Simulation summary

Compound & Space group & Case & Method & Remark & Result \\
\hline
Br4Cl2Cs3Rb3 & C2 & - & optB88-vdW & doubtful & hole mass (harmonic mean over directions) 1.756 m_e \\
Ca2GeP4Sn & I-4 & - & PBEsol & - & hole mass (harmonic mean over directions) 0.362 m_e \\
CNb2Zn & P63/mmc & - & r2SCAN & - & density of states within about 0.2 eV of the Fermi level 0.336 states/eV per atom \\
Be2P2Sr & P-3m1 & - & PET-OMat-S (machine-learned potential) & - & energy of formation -0.69 eV/atom \\
MgCdSSe & Pmm2 & +1.6% biaxial strain in the (010) plane, other dimensions held & HSE06 & - & calculated band gap 2.57 eV \\
Au2PtZn3 & P4/mmm & - & HSE06 & - & lowest optical phonon at the zone centre (negative if imaginary) 45.27 cm⁻¹ \\
CaMg2Sr3 & P4/mmm & - & AM05 & - & volume 39.6 Å³/atom \\
NSeTiZr & R3m & - & PBEsol & without LO-TO splitting & top optical phonon 505 cm-1 \\